We ran r2SCAN+rVV10 on the reaction Al-N + NH3 → Al-NH2 + H-N of one molecule with one Al-N bond in AlN in the amorphous state (at one 2.06 Å bond picked as typical, with the attacked Al bonded to 4 N, and the leaving N to 5 Al at angles of 90°, 96°, 110° and 154° to the bond, before the molecule comes) (remark: a learned potential made the glass) and found that its partial charge of the attacked aluminum from Bader analysis is 2.39 e and its atoms-in-molecules (AIM) net charge of the leaving nitrogen is -2.44 e.
We ran r2SCAN on an In atom (bonded to 5 O; 2.84 Å from the defect) at interstitial H (charge +1; as a hydroxyl; nearest metals Ga at 2.3 Å, In at 2.8 Å, In at 2.9 Å, In at 3.2 Å and In at 3.3 Å) in reduced-density amorphous InGaZnO4 (ρ = 5.53 g cm⁻³) (remark: not checked against measurements; a learned potential made the glass; without the cell's charged background, about 0.2 eV higher per unit of positive charge; with the core hole its sign may differ) and found that its initial-state ΔBE(In 1s) vs. the In mean in the defect-free film is 0.28 eV and its initial-state contribution to the In 1s binding energy shift, referenced to the same atom with no defect present is 0.29 eV.
When the band of the N-C stretch of CH3 bonded to N (mixed with the C-C stretch of CH3 bonded to C; the 3rd highest in wavenumber of 3 such; 2 modes per cell) at the reacting site after the step O-H* + Hf(NEtMe)4 → O-Hf(NEtMe)3* + HNEtMe on amorphous SiO2 surface carrying 4.1 × 10¹⁴ OH/cm² (1.5 nm² cell) is calculated with rev-vdW-DF2 (remark: one small patch, and a learned potential made the glass; the product may have lower forms), the average bond length for the stretching mode is 1.471 Å.
When a free pair of neutral chromium and niobium atoms (lowest electronic state found, the interaction energy over the bare nuclei's repulsion) is calculated with scalar-relativistic r2SCAN (remark: not checked against measurements), the screening function φ(0.25 Å) is 0.178, the screening function φ(0.3 Å) is 0.142, the screening function φ(0.35 Å) is 0.110, the screening function φ(0.4 Å) is 0.0875, the screening function φ(0.45 Å) is 0.0707 and the screening function φ(0.5 Å) is 0.0576.
We ran PBEsol on interstitial F in a stack of a-Al2O3 between W(110) electrodes, O-enriched by 6.2 per nm² (1.8 Å from the electrode's outer plane at interface 1, 8.8×10¹³ per cm²) (remark: one site in one model; not checked against measurements) and found that its E_f at the electrode's E_F (F2 molecule reference) is -3.93 eV.
We ran HSE06 on W in an interstitial position in fluorite calcium fluoride and found that its nearest-neighbour W–F distance, charge state +4 is 2.05 Å, its nearest-neighbour W–F distance, charge state +3 is 2.12 Å, its nearest-neighbour W–F distance, charge state +2 is 2.19 Å, its nearest-neighbour W–F distance, charge state +1 is 2.22 Å and its nearest-neighbour W–F distance, charge state 0 is 2.24 Å.
When w-GaN:Sc with Sc at 33.3% of cation sites, filling adjacent (0001) cation layers successively (stress-free, Ga32Sc16N48 cell) is calculated with PBEsol (remark: not checked against measurements), the k_t² is 3.0 %.
We ran transition-state theory on r2SCAN-D4//ωB97M-V on the gas-phase reaction BH2(vinyl) → BH3 + C2H2 (remark: not checked against measurements; the saddle lies below the separated products) and found that its log10 k_uni (s⁻¹) in the high-pressure limit at 200 °C is -7.8, its log10 k_uni (s⁻¹) in the high-pressure limit at 300 °C is -3.6 and its log10 k_uni (s⁻¹) in the high-pressure limit at 400 °C is -0.6.
We ran HSE06 on r2SCAN geometries on a Zn atom (bonded to 4 O at 1.99 to 2.03 Å) in amorphous Ga-Zn mixed oxide with a molar Ga-to-Zn ratio of 2:1 (defect-free, quenched sample 2) (remark: such values missed their lab check; a learned potential made the glass) and found that its electric quadrupole interaction constant C_Q(⁶⁷Zn) is 8.7 MHz.
When the gas-phase dissociation LaH(NHMe)2⁻ → LaH(NHMe) + NHMe⁻ is calculated with ωB97M-V//ωB97X-D3(BJ) (remark: not checked against measurements), the D(0 K) is 3.71 eV.
We ran r2SCAN-D4//ωB97X-D3(BJ) on gaseous WCl5(NH2) (name: amidopentachlorotungsten) (remark: not checked against measurements) and found that its ionisation energy (vertical) is 9.78 eV, its adiabatic IP is 9.20 eV, its vertical electron affinity is 3.21 eV, its adiabatic EA is 3.50 eV and its VDE (anion) is 3.60 eV.
We ran RPBE ΔSCF on r2SCAN+rVV10 geometries on an O atom (bonded to C and Si, and to 2 Mo of the surface) of intact adsorbed Si(OEt)4 on bare Mo(110) surface (coverage 0.89 per nm²) (remark: not checked against measurements; partly dissociated, with a bond stretched by over 18%) and found that its core-level O 1s binding-energy shift (relative to O bonded to C and Si in gaseous Si(OEt)4, after adding the adsorbate-free surface's work function) is -1.01 eV.
We ran ωB97M-V//ωB97X-D3(BJ) on the dissociation of BFCl into BF and Cl in the gas phase (remark: not checked against measurements) and found that its bond dissociation energy (BDE) at 0 K is 2.75 eV.
When the gas-phase dissociation GeH2(iPr) → GeH(iPr) + H is calculated with B2GP-PLYP-D3(BJ)//ωB97X-D3(BJ) (remark: not checked against measurements), the bond dissociation energy (BDE) at 0 K is 2.36 eV.
When the gas-phase reaction Si(CH3)3(NHSi(CH3)3) + SiCl(OSiH3)3 → SiCl(CH3)3 + Si(CH3)3(NHSi(OSiH3)3) (second reactant: a molecular model of a chloride; surface modeled: silica) is calculated with ωB97X-D3(BJ), the R_Si–N (reacting bond in reactant 1) is 1.73 Å, the first-reactant Mayer bond order for the Si–N bond that undergoes reaction is 1.08, the Hirshfeld atomic charge of the silicon at the reaction centre in the first reactant is 0.42 e, the second reactant's reacting Si–Cl bond length is 2.06 Å, the MBO of the reacting Si–Cl bond in reactant 2 is 1.12 and the Hirshfeld partial charge on Si at the reaction site of the second reactant is 0.57 e.
When the reaction Si-H* + SiMe3(NHSiMe3) → Si-SiMe3* + SiMe3(NH2) (ligand exchange on a hydrogen-ended surface) on hydrogen-passivated Si(100)-2×1 surface with one H bonded to each dimer Si atom (1.18 nm² cell) is calculated with r2SCAN+rVV10, the outward dipole moment of the cell at the transition state relative to the unreacted surface is 0.83 e Å, the net charge on the reacting H atom from Hirshfeld population analysis of the transition state is 0.10 e, the net charge on the reacting N atom from Hirshfeld population analysis of the transition state is -0.18 e and the change in outward dipole moment per cell from the pre-reaction to the post-reaction surface (any gaseous product removed) is 0.20 e Å.
When gaseous SnMe3(OAc) (name: (acetato)trimethyltin) is calculated with ωB97M-V without VV10//ωB97X-D3(BJ), the total dipole moment is 1.47 D.
When a 4-atom rhenium nucleus on the surface of monolayer WSe2 (lowest form found, unreacted with the surface) is calculated with PBEsol (remark: the same calculation in r2SCAN+rVV10 missed its lab check; rests on an intact structure that is metastable against reacting with the surface), the cluster binding energy per atom vs. separated adatoms on the surface (positive = bound) is 3.17 eV, the adatom detachment energy (one atom, final state an isolated adatom) is 4.69 eV and the binding energy relative to separate adsorbed clusters of 2 and 2 atoms (positive if bound) is 4.96 eV.
We ran r2SCAN+rVV10//rev-vdW-DF2 on SiH3Br adsorbed on C49 TiSi2(021) with Si termination (a < c < b setting) (remark: the same calculation in rev-vdW-DF2 missed its lab check; some starts fell apart, so it may be short-lived) and found that its energy of adsorption (negative = exothermic) is -0.32 eV and its formation energy referenced to gas-phase SiH4, HBr and H2 is -1.10 eV.
We ran r2SCAN ΔSCF on an In atom (with a share of the trapped electrons; neighbours O at 2.18, 2.21, 2.27, 2.29 and 2.33 Å; nearest metal In at 2.88 Å; 3.69 Å from the defect) at interstitial H (charge -1; as a hydroxyl; nearest metals Zn at 2.3 Å, Zn at 2.5 Å, In at 2.8 Å, In at 2.8 Å and Zn at 2.9 Å) in amorphous oxide with a metal composition of In:Ga:Zn = 3:1:2 (remark: not checked against measurements; a learned potential made the glass; it may ionize in a larger cell; metals trap two of the electrons, and in HSE06 such forms are almost never as stable as charge +1; without the cell's charged background, about 0.2 eV higher per unit of positive charge) and found that its XPS chemical shift ΔE_b of the In 3d level relative to its mean in the defect-free film is -0.71 eV.
We ran r2SCAN+rVV10 on the reaction Hf(NEtMe)4 → C12H31HfN4* + H* (by C-H scission; Hf(NEtMe)4 = tetrakis(ethylmethylamido)hafnium) at a full inhibitor layer of acetylacetone (enol) (bound by Hacac → C5H7O2* + ½ H2; 2.5 per nm²) on pristine Ru(0001) (1.57 nm² cell) (remark: an unconfirmed saddle; the inhibitors move aside, over an unknown barrier) and found that its TS bond length of the reacting C–H pair is 1.99 Å, its TS bond length of the reacting H–Ru pair is 1.69 Å and its TS bond length of the reacting C–Ru pair is 3.62 Å.
When the complexation equilibrium [Cu(NH3)5]²⁺ + NH3 ⇄ [Cu(NH3)6]²⁺ in water is calculated with ωB97M-V/SMD//B3LYP-D4 with 12 explicit outer waters (remark: this method missed its lab check; the method's mean absolute error on like measurements is 1.8 log units), the log stability constant (log₁₀ K) at 25 °C is -1.9 and the ΔG° of reaction at 25 °C is 11.0 kJ mol⁻¹.
When substitutional Ni on the Ga site in beta-gallia (#12) (on the Ga site with 6 O neighbours at a mean 2.00 Å, net spin 0 μB at charge +1 and 1 μB at charge 0) is calculated with HISS (remark: this method missed its lab check), the ε(+1/0) − E_v is 1.24 eV and the E_c − ε(+1/0) is 4.15 eV.
When gaseous Co(hfac)2 (hfac: hexafluoroacetylacetonato) is calculated with PBE0-D3(BJ), the permanent dipole moment is 0.00 D, the ε_HOMO is -8.22 eV, the calculated HOMO/LUMO gap, ΔE_H-L is 5.05 eV, the ZPVE is 355.4 kJ mol⁻¹, the standard molar entropy at 298 K is 722 J/(mol K) and the harmonic wavenumber of the strongest infrared band is 1243 1/cm.
When an isolated pair of neutral Ni and Br atoms (lowest electronic state found, classical scattering by the repulsive part of the potential, by centre-of-mass energy) is calculated with scalar-relativistic LDA (remark: not checked against measurements), the diffusion cross section at 100 eV is 3.57 Å², the diffusion cross section at 300 eV is 2.31 Å², the diffusion cross section at 1000 eV is 1.29 Å² and the diffusion cross section at 3000 eV is 0.660 Å².
When the gas-phase dissociative ionization e⁻ + GaMe2(NH3) → GaMe2⁺ + NH3 + 2 e⁻ is calculated with CCSD(T)//ωB97X-D3(BJ) (remark: not checked against measurements), the thermochemical onset at 0 K is 6.54 eV.
When the reaction RhCl(CO)* → RhCl* + CO* on Rh(111) precovered with 4.0 I per nm² (1.01 nm² cell) is calculated with harmonic transition-state theory on r2SCAN+rVV10//rev-vdW-DF2 (remark: the same calculation in rev-vdW-DF2 missed its lab check on clean surfaces' barriers; the barrier may be too high, as the path starts above the reactants' lowest state; the saddle has no imaginary mode on a rigid slab; the slab's lower magnetic state isn't used), the 200 °C forward rate constant, log10(k/s⁻¹) is 5.5, the 300 °C forward rate constant, log10(k/s⁻¹) is 6.7, the 400 °C forward rate constant, log10(k/s⁻¹) is 7.6 and the log₁₀(k_−1/s⁻¹), reverse step, per site with θ = 1 for each reacting adsorbate, T = 300 °C is 8.3.
When gaseous SrI (name: strontium monoiodide) is calculated with ωB97M-V//ωB97X-D3(BJ), the Sr 5s contribution to the hole orbital after ionisation without geometry relaxation is 84 %, the I 5p contribution to the hole orbital after ionisation without geometry relaxation is 5 %, the residual weight of the vertically ionized orbital after projecting out the occupied free-atom shells is 9 % and the rms radius of the orbital vacated by ionization without geometry relaxation is 2.4 Å.
When the reaction O-H* + HfI4 → O-HfI3* + HI at a full inhibitor layer of trimethoxy(propyl)silane (bound by Si(nPr)(OMe)3 + H* → SiC5H13O2* + CH4O; 2.5 per nm²) on amorphous HfO2 with 6.7 OH per nm² (1.19 nm² cell) is calculated with r2SCAN+rVV10 (remark: an unconfirmed saddle; one patch of a glass that a learned potential made), the Bader charge of the reacting O atom at the transition state is -1.24 e, the Bader charge of the reacting H atom at the transition state is 0.22 e, the Bader charge of the reacting Hf atom at the transition state is 2.40 e and the Bader charge of the reacting I atom at the transition state is -0.28 e.
When CHCHC dissociation into CHC and CH on the Ni-terminated (100) surface of δ-Ni2Si (lattice axes b < a < c) is calculated with r2SCAN+rVV10//rev-vdW-DF2 (remark: the same calculation in rev-vdW-DF2 missed its lab check), the activation energy from the adsorbed reactant is 1.99 eV.
When wurtzite-structure GaN with 16.7% of its cation sites occupied by Sc ((0001) film at 0% biaxial strain, one quasi-random Ga40Sc8N48 cell, lowest unconstrained path found for polarization reversal in 48 formula units) is calculated with HSE06 on r2SCAN+rVV10 geometries (remark: not checked against measurements), the switching barrier E_b is 96.7 meV per formula unit.
When the gas-phase reaction Se(OMe)2 + NH3 → Se(NH2)(OMe) + MeOH is calculated with ωB97M(2)//PBE0-D3(BJ) (remark: not checked against measurements), the heat of reaction at 298 K (ΔH, negative if exothermic) is -2.1 kJ mol⁻¹.